{"compound": "4H-SiC", "system": "native carbon interstitial, total magnetic moment 1 μB for q = -1 and 0 μB for q = -2", "method": "HISS", "remark": "such values missed their lab check", "FWHM at 0 K of the luminescence from hole capture by a centre of charge -2 [eV]": 0.45}